Calculated properties

Calculations on a surface Mo atom (bonded to 10 Mo, and to Ga of the adsorbate; level with the adsorbate-free surface's top heavy atom; one of 2 alike) beside the adsorbed product of the step GaMe3 → GaMe2* + Me* on bare Mo(110) surface (surface coverage 0.89 nm⁻²) with r²SCAN ΔSCF on r²SCAN+rVV10 geometries (remark: its lab check passed, but had no case like this; the product may have lower forms) yield a BE(Mo 3d5/2) relative to the Fermi edge with single-line experimental calibration of 227.68 eV, a molybdenum 3d5/2 core-electron binding energy shift (ΔCEBE) from the same level in the substrate of -0.21 eV, an initial-state contribution to the substrate-referenced molybdenum 3d5/2 binding-energy shift of -0.12 eV and a screening component of the substrate-referenced molybdenum 3d5/2 binding-energy shift of -0.09 eV.